First-principles data

Compound & Space group & Method & Second-order elastic constant C33 [GPa] & Second-order elastic constant C44 [GPa] & Poisson's ratio (Hill) & Polycrystalline longitudinal sound velocity [km s⁻¹] & Transverse acoustic velocity vT in polycrystalline form [km s⁻¹] & Debye temperature from elastic constants [K] \\
\hline
OScTi & P4/nmm & PBEsol & 231.8 & 102.3 & 0.272 & 7.641 & 4.278 & 603.7 \\
Bi2Ti4V & I4/mcm & PBEsol & 143.2 & 40.22 & 0.248 & 4.153 & 2.405 & 294.3 \\
Sr3Mg2 & P4/mmm & AM05 & 32.44 & 18.75 & 0.255 & 3.815 & 2.188 & 214.9 \\
AlAs2Zr6 & P-62m & PBEsol & 177.9 & 78.14 & 0.276 & 5.652 & 3.144 & 385.6 \\